{"formula": "(AsBr2Cl2)(BrCl2)", "sg": "Cmm2, No. 35", "xc": "r2SCAN+D4", "energy relative to competing phases [meV/atom]": 77}
{"formula": "Cs3Sc2Br9", "sg": "P-3m1", "xc": "r2SCAN+rVV10", "energy relative to competing phases [meV/atom]": 19}
{"formula": "CsZn4SbAs2", "sg": "R-3m", "xc": "r2SCAN", "energy relative to competing phases [meV/atom]": 34, "N(EF) [per eV per atom]": 0.031}
{"formula": "KNiO2", "sg": "C2/m, No. 12", "xc": "r2SCAN+U", "energy relative to competing phases [meV/atom]": 1}
{"formula": "Ba3Si2B6O16", "sg": "P-1", "xc": "r2SCAN", "energy relative to competing phases [meV/atom]": -18}
{"formula": "NaAg3Bi2O6", "sg": "P6322", "xc": "r2SCAN", "energy relative to competing phases [meV/atom]": -7}
{"formula": "Nb5B2P", "sg": "I4/mcm", "xc": "r2SCAN", "energy relative to competing phases [meV/atom]": -58, "N(EF) [per eV per atom]": 0.21}
{"formula": "ordered Zr3Hg0.5Cd0.5", "sg": "P4/mmm, No. 123", "xc": "r2SCAN+rVV10", "energy relative to competing phases [meV/atom]": 50, "N(EF) [per eV per atom]": 0.95}
{"formula": "Lu6MgNi2", "sg": "Immm, No. 71", "xc": "r2SCAN", "energy relative to competing phases [meV/atom]": 12, "N(EF) [per eV per atom]": 0.89}
{"formula": "KPtBi", "sg": "P2_13, No. 198", "xc": "r2SCAN", "energy relative to competing phases [meV/atom]": 20}
{"formula": "LaRh3Ge2", "sg": "P6/mmm, No. 191", "xc": "r2SCAN", "energy relative to competing phases [meV/atom]": 19}
{"formula": "Li3AlS3", "sg": "P1", "xc": "r2SCAN+rVV10", "energy relative to competing phases [meV/atom]": 27}